Calculated properties

Calculations on BaRh2F12 [#2] with HSE06+D3(BJ) yield a net magnetic moment μ of 0.3 μ_B/atom.
With GGA-PBEsol, we obtain for a film, in (100) orientation, of AgNiO2 (about 10 Å thick (on the ordered crystal's own axes)) a net magnetic moment μ of 0.2 μ_B/atom.
Calculations on Fe6SiSnGe [#174] with SCAN yield a net magnetic moment μ of 1.5 μ_B/atom.
Calculations on Li2UBr6 [#12] with HSE yield a net magnetic moment μ of 0.2 μ_B/atom.
Calculations on ordered FeCo2Si1.5Ge0.5 [#25] with r²SCAN yield a net magnetic moment μ of 0.6 μ_B/atom.
Calculations on Ti2VSn2S10 [C2/m] with HSEsol yield a net magnetic moment μ of 0.1 μ_B/atom.
With r²SCAN, we obtain for rhombohedral NdOF (0001) (19.5 Å film) a net magnetic moment μ of 1.0 μ_B/atom.
Calculations on Rb2RhF6 (11-20) [#164] (11.8 Å film) with GGA-PBEsol yield a net magnetic moment μ of 0.1 μ_B/atom.